[mBJ] AgHg2BTe4 (I-4): computed band gap E_g = 0.41 eV
[PET-MAD-S 1.6 (machine-learned potential)] BaTi2O5 (Pmmn): G_H = 35.81 GPa, Young's modulus (Voigt–Reuss–Hill average) = 88.69 GPa, Poisson's ratio (Hill) = 0.238, polycrystalline longitudinal sound velocity = 4.912 km s⁻¹, polycrystalline transverse sound velocity = 2.878 km s⁻¹, Θ_D (elastic) = 385.0 K
[r2SCAN] CaSn2O5 (Cmcm) (remark: without LO-TO splitting): highest-frequency Γ mode without LO–TO splitting = 736 cm-1
[PBEsol] TiRuPdGa (I-4m2), on the lattice of ZrRuPdGa: basal-plane ρ_e-ph at room temperature = 154.4 micro-ohm cm, e-ph resistivity at room temperature (I ∥ c) = 10.15 micro-ohm cm, λ_e-ph = 0.328, electron mean free path at room temperature = 6.222 nm